Calculated properties

When Al<sub>3</sub>GaC<sub>2</sub>O<sub>2</sub> (#42) is calculated with MS2 (remark: doubtful: it includes the strain energy of another functional's geometry), the energy of mixing ΔE<sub>mix</sub> (reference states: Al<sub>2</sub>CO and Ga<sub>2</sub>CO, both in space group P-4m2) is -14.31 meV per atom.